Simulation summary

compound & space group & method & remark & energy of mixing from Pb2Sn2S3Te and Pb2Sn2Se3Te in the Amm2 structure [meV/atom] \\
\hline
ordered PbSnSe$_{0.5}$STe$_{0.5}$ & Amm2, no. 38 & rVV10 & doubtful: the cell and its end members may not have kept one structure & 5.484 \\
ordered PbSnSeS$_{0.5}$Te$_{0.5}$ & Amm2, no. 38 & HSE & doubtful: it includes the strain energy of another functional's geometry & 5.824 \\